Simulation summary

We ran r²SCAN on tetragonal Nb4WMo5 (P4/mmm) and found that its plasma frequency is 7.50 eV, its vF,rms is 8.30 ×10⁵ m/s, its figure of merit ρ0λ is 7.67 ×10⁻¹⁶ Ω m², its minimum unscreened plasma frequency is 6.88 eV, its max. plasma freq. is 7.79 eV and its ρ0λ along the best axis is 7.12 ×10⁻¹⁶ Ω m².
When orthorhombic La6Ni2Au (Immm) is calculated with r²SCAN, the plasma frequency is 1.91 eV, the vF,rms is 2.20 ×10⁵ m/s, the figure of merit ρ0λ is 32.7 ×10⁻¹⁶ Ω m², the minimum unscreened plasma frequency is 1.67 eV, the max. plasma freq. is 2.11 eV and the ρ0λ along the best axis is 28.2 ×10⁻¹⁶ Ω m².
We ran r²SCAN on tetragonal SrAu2Si2 (I4/mmm) and found that its plasma frequency is 6.50 eV, its vF,rms is 8.96 ×10⁵ m/s, its figure of merit ρ0λ is 10.9 ×10⁻¹⁶ Ω m², its minimum unscreened plasma frequency is 4.55 eV, its max. plasma freq. is 7.28 eV and its ρ0λ along the best axis is 8.92 ×10⁻¹⁶ Ω m².
We ran r²SCAN on tetragonal NiCuSn (P4_2/mmc) and found that its plasma frequency is 6.02 eV, its vF,rms is 7.55 ×10⁵ m/s, its figure of merit ρ0λ is 10.6 ×10⁻¹⁶ Ω m², its minimum unscreened plasma frequency is 4.98 eV, its max. plasma freq. is 6.48 eV and its ρ0λ along the best axis is 9.35 ×10⁻¹⁶ Ω m².
When hexagonal ZrRhSn (P-62m) is calculated with r²SCAN, the plasma frequency is 2.68 eV, the vF,rms is 4.93 ×10⁵ m/s, the figure of merit ρ0λ is 34.7 ×10⁻¹⁶ Ω m², the minimum unscreened plasma frequency is 0.94 eV, the max. plasma freq. is 4.44 eV and the ρ0λ along the best axis is 12.8 ×10⁻¹⁶ Ω m².
When tetragonal Ca2MgSn2 (P4/mbm) is calculated with r²SCAN, the plasma frequency is 2.61 eV, the vF,rms is 4.80 ×10⁵ m/s, the figure of merit ρ0λ is 38.7 ×10⁻¹⁶ Ω m², the minimum unscreened plasma frequency is 2.42 eV, the max. plasma freq. is 2.70 eV and the ρ0λ along the best axis is 34.9 ×10⁻¹⁶ Ω m².
We ran r²SCAN on tetragonal Ti2MnCo (P4/mmm) and found that its plasma frequency is 4.13 eV, its vF,rms is 4.58 ×10⁵ m/s, its figure of merit ρ0λ is 14.5 ×10⁻¹⁶ Ω m², its minimum unscreened plasma frequency is 3.92 eV, its max. plasma freq. is 4.50 eV and its ρ0λ along the best axis is 12.2 ×10⁻¹⁶ Ω m².
When monoclinic W3Al4Ge2 (C2) is calculated with r²SCAN, the plasma frequency is 2.85 eV, the vF,rms is 4.10 ×10⁵ m/s, the figure of merit ρ0λ is 27.5 ×10⁻¹⁶ Ω m², the minimum unscreened plasma frequency is 2.23 eV, the max. plasma freq. is 3.62 eV and the ρ0λ along the best axis is 17.7 ×10⁻¹⁶ Ω m².
When YScZn4 (F-43m) is calculated with r²SCAN, the plasma frequency is 4.16 eV, the vF,rms is 4.25 ×10⁵ m/s and the figure of merit ρ0λ is 13.0 ×10⁻¹⁶ Ω m².
We ran r²SCAN on Y4Ag3 (I4/mmm) and found that its plasma frequency is 3.21 eV, its vF,rms is 3.88 ×10⁵ m/s, its figure of merit ρ0λ is 20.2 ×10⁻¹⁶ Ω m², its minimum unscreened plasma frequency is 2.17 eV, its max. plasma freq. is 3.62 eV and its ρ0λ along the best axis is 16.0 ×10⁻¹⁶ Ω m².
We ran r²SCAN on orthorhombic VIr2Pd (Ama2) and found that its plasma frequency is 3.78 eV, its vF,rms is 3.24 ×10⁵ m/s, its figure of merit ρ0λ is 12.6 ×10⁻¹⁶ Ω m², its minimum unscreened plasma frequency is 3.02 eV, its max. plasma freq. is 4.25 eV and its ρ0λ along the best axis is 9.96 ×10⁻¹⁶ Ω m².
We ran r2SCAN+U on triclinic YbVO3 (P-1) and found that its plasma frequency is 0.39 eV, its vF,rms is 0.29 ×10⁵ m/s, its figure of merit ρ0λ is 111 ×10⁻¹⁶ Ω m², its minimum unscreened plasma frequency is 0.26 eV, its max. plasma freq. is 0.48 eV and its ρ0λ along the best axis is 77.7 ×10⁻¹⁶ Ω m².
When Pt5Cu6 (P1) is calculated with r²SCAN, the plasma frequency is 3.77 eV, the vF,rms is 3.58 ×10⁵ m/s, the figure of merit ρ0λ is 13.9 ×10⁻¹⁶ Ω m², the minimum unscreened plasma frequency is 3.20 eV, the max. plasma freq. is 4.14 eV and the ρ0λ along the best axis is 11.2 ×10⁻¹⁶ Ω m².
When orthorhombic TiNbPtAl (Pmmm) is calculated with r²SCAN, the plasma frequency is 5.33 eV, the vF,rms is 5.26 ×10⁵ m/s, the figure of merit ρ0λ is 9.54 ×10⁻¹⁶ Ω m², the minimum unscreened plasma frequency is 4.43 eV, the max. plasma freq. is 6.15 eV and the ρ0λ along the best axis is 7.40 ×10⁻¹⁶ Ω m².
We ran r2SCAN+rVV10 on monoclinic SnIrS4 (C2/m) and found that its plasma frequency is 2.39 eV, its vF,rms is 2.31 ×10⁵ m/s, its figure of merit ρ0λ is 22.1 ×10⁻¹⁶ Ω m², its minimum unscreened plasma frequency is 1.42 eV, its max. plasma freq. is 3.13 eV and its ρ0λ along the best axis is 13.8 ×10⁻¹⁶ Ω m².
When orthorhombic ZrRuRhZn (Pmmm) is calculated with r²SCAN, the plasma frequency is 4.61 eV, the vF,rms is 4.99 ×10⁵ m/s, the figure of merit ρ0λ is 12.8 ×10⁻¹⁶ Ω m², the minimum unscreened plasma frequency is 4.26 eV, the max. plasma freq. is 4.90 eV and the ρ0λ along the best axis is 11.0 ×10⁻¹⁶ Ω m².
We ran r²SCAN on cubic ScCuAgGa (F-43m) and found that its plasma frequency is 5.01 eV, its vF,rms is 6.77 ×10⁵ m/s and its figure of merit ρ0λ is 13.8 ×10⁻¹⁶ Ω m².
When cubic ErTl (Pm-3m) is calculated with r²SCAN, the plasma frequency is 4.87 eV, the vF,rms is 5.73 ×10⁵ m/s and the figure of merit ρ0λ is 15.6 ×10⁻¹⁶ Ω m².
When tetragonal Ta5NbMn4 (P4/mmm) is calculated with r²SCAN, the plasma frequency is 4.24 eV, the vF,rms is 5.03 ×10⁵ m/s, the figure of merit ρ0λ is 14.4 ×10⁻¹⁶ Ω m², the minimum unscreened plasma frequency is 3.05 eV, the max. plasma freq. is 4.72 eV and the ρ0λ along the best axis is 11.9 ×10⁻¹⁶ Ω m².
We ran r²SCAN on orthorhombic ScMo3 (Immm) and found that its plasma frequency is 5.33 eV, its vF,rms is 4.29 ×10⁵ m/s, its figure of merit ρ0λ is 8.46 ×10⁻¹⁶ Ω m², its minimum unscreened plasma frequency is 4.61 eV, its max. plasma freq. is 6.08 eV and its ρ0λ along the best axis is 6.94 ×10⁻¹⁶ Ω m².
We ran r²SCAN on hexagonal Y3Pd2Sn3 (P-62m) and found that its plasma frequency is 4.16 eV, its vF,rms is 5.76 ×10⁵ m/s, its figure of merit ρ0λ is 17.1 ×10⁻¹⁶ Ω m², its minimum unscreened plasma frequency is 3.23 eV, its max. plasma freq. is 5.58 eV and its ρ0λ along the best axis is 10.5 ×10⁻¹⁶ Ω m².
When tetragonal ScCuBi2 (P4/nmm) is calculated with r²SCAN, the plasma frequency is 4.89 eV, the vF,rms is 8.44 ×10⁵ m/s, the figure of merit ρ0λ is 18.9 ×10⁻¹⁶ Ω m², the minimum unscreened plasma frequency is 3.23 eV, the max. plasma freq. is 5.54 eV and the ρ0λ along the best axis is 15.7 ×10⁻¹⁶ Ω m².
We ran r²SCAN on tetragonal Sc3ZrAl2 (P4/mmm) and found that its plasma frequency is 3.45 eV, its vF,rms is 3.86 ×10⁵ m/s, its figure of merit ρ0λ is 16.9 ×10⁻¹⁶ Ω m², its minimum unscreened plasma frequency is 1.96 eV, its max. plasma freq. is 3.99 eV and its ρ0λ along the best axis is 13.0 ×10⁻¹⁶ Ω m².
When tetragonal CuGa2Se4 (P-42m) is calculated with r²SCAN, the plasma frequency is 2.61 eV, the vF,rms is 3.24 ×10⁵ m/s, the figure of merit ρ0λ is 24.4 ×10⁻¹⁶ Ω m², the minimum unscreened plasma frequency is 1.76 eV, the max. plasma freq. is 2.94 eV and the ρ0λ along the best axis is 20.2 ×10⁻¹⁶ Ω m².